At the r2SCAN+D3(BJ) level, Sr2AsPS6 (R3) shows a harmonic average of the effective mass of holes over crystal directions of 1.245 m₀, an isotropic shear modulus μ (Hill approximation) of 6.86 GPa, an aggregate Young's modulus Y (VRH) of 18.79 GPa, an elastic modulus C11 of 62.47 GPa and an elastic modulus C12 of 34.00 GPa.